r2SCAN+rVV10 run on MoSi2N4 monolayer supported on Ti2CCl2 finished: unrelaxed work of separation = 0.286 J/m², spacing = 3.301 Å, work function of the contact = 4.865 eV, change of vacuum level on adding the sheet = -0.015 eV
r2SCAN+rVV10 with HSE06 band edges run on P-3m1 PtSe2(0001) on F-43m BN(110) (remark: this method failed a lab check: a barrier's change between two metals on one substrate) finished: electron barrier = 2.67 eV, hole barrier = 3.12 eV
DFT-r2SCAN run on amorphous B0.5Si0.5O1.07N0.46–Ge interface (remark: a learned potential made the glass; this method failed its lab check) finished: insulator density = 2.163 g/cm³, insulator's optical permittivity = 2.497
DFT-r2SCAN run on Mo3Nb deposited on amorphous Al2O3 (remark: a learned potential made the glass; this method failed a lab check: effective work function on HfO₂) finished: effective work function = 4.038 eV
r2SCAN with HSE06 band edges run on crystalline TaC deposited on amorphous Al2O3, with 7 O/nm² at the interface (remark: a learned potential made the glass; doubtful) finished: hole barrier = 4.309 eV
r2SCAN+rVV10 run on Pt(111) on SrO-ended SrTiO3(001) (cubic perovskite structure) (remark: this method failed a lab check: a work of adhesion's change between two substrates) finished: work of separation = 1.04 J/m², work of adhesion (at most twice the metal's surface energy) = 1.04 J/m², contact angle = 120 degrees
r2SCAN+rVV10 with HSE06 band edges run on P4/mmm MnIr(101) on P63mc BeO(10-10) (remark: this method failed a lab check: a barrier's change between two metals on one substrate) finished: electron barrier = 5.34 eV, hole barrier = 4.26 eV
r2SCAN+rVV10 with HSE06 band edges run on Cu(111) on a monazite-type LaPO4(001) substrate finished: electron barrier = 3.31 eV
r2SCAN+rVV10 with HSE06 band edges run on ZrSe2 on WS2 finished: electron barrier from the lower sheet into the upper = -1.086 eV
a dielectric-dependent hybrid+SOC run on Ba0.5Sr0.5HfO3/PbSnO3 on PbSnO3(001) (remark: this method failed a lab check: barrier for electrons) finished: electron barrier from the first layer into the second = -2.041 eV
r2SCAN+rVV10 with HSE06 band edges run on Cu3Au(111) on an antifluorite-type Na2O(110) substrate finished: electron barrier = 0.98 eV
r2SCAN+rVV10 with HSE06 band edges run on Rh(001) on a lithium niobate-type LiNbO3(11−20) substrate finished: electron barrier = 1.32 eV
r2SCAN+rVV10 run on Zn(0001) on a Sc-terminated aluminium diboride-type ScB2(11−21) substrate finished: work of separation = 1.98 J/m², spacing = 1.85 Å
HSE06+SOC run on Al0.6875Ga0.3125Sb/In0.125Al0.6875Ga0.1875Sb on GaSb(001) finished: electron barrier from the first layer into the second = -0.027 eV, hole barrier from the first layer into the second = -0.043 eV, calculated first layer's gap = 1.335 eV, calculated second layer's gap = 1.266 eV
r2SCAN+rVV10 run on Fm-3m TbAs(100) on Pmc21 ScAlN2(110) [wurtzite (10-10)] finished: shortest distance across = 2.34 Å, interface dipole = 0.94 eV
DFT-r2SCAN run on largely disordered Mg deposited on amorphous Al2O3, with 2 O/nm² at the interface (remark: a learned potential made the glass; this method failed its lab check) finished: effective work function = 3.079 eV
r2SCAN+rVV10 with HSE06 band edges run on Sb2Te3 monolayer supported on AuAl2(111) (remark: this method failed a lab check: a barrier's change between two contacts, against spectra) finished: electron barrier = -0.396 eV, hole barrier = 1.13 eV
r2SCAN+rVV10 run on P63/mmc Zn(0001) on I-42d CuGaSe2(101) finished: shortest distance across = 2.41 Å, interface dipole = -0.42 eV
r2SCAN+rVV10 run on Cr(110) on a rock salt-type NbN(110) substrate finished: spacing = 1.65 Å
r2SCAN+rVV10 with HSE06 band edges run on Im-3m Mo(110) on P21/m ZrS3(001) (remark: this method failed a lab check: a barrier's change between two metals on one substrate) finished: electron barrier = 0.06 eV, hole barrier = 1.91 eV
r2SCAN+rVV10 with HSE06 band edges run on P-4m2 Si3Ge(112) [diamond structure (110)]/Fd-3m Bi2Sn2O7(110) heterojunction finished: valence offset (film less substrate) = 2.30 eV
r2SCAN+rVV10 with HSE06 band edges run on film of Fm-3m ThGe(100) on P-3m1 CaMg2Sb2(10-11) (remark: this method failed a lab check: a barrier's change between two metals on one substrate) finished: electron barrier = 0.72 eV, hole barrier = 0.45 eV
r2SCAN+rVV10 run on Pnma CaMnO3(010) on Fm-3m PrN(100) finished: work of separation = 4.39 J/m², shortest distance across = 1.98 Å, interface dipole = 3.13 eV
r2SCAN+rVV10 with HSE06 band edges run on Fm-3m Mg2Si(110)/P212121 Ag2SiO3(011) heterojunction finished: valence offset (film less substrate) = 1.67 eV, conduction offset (film less substrate) = 0.18 eV